Simulation summary

the Pb-Bi compound PbBi (C2/m) was studied in PBE, where its volume equals 35 Å³/atom.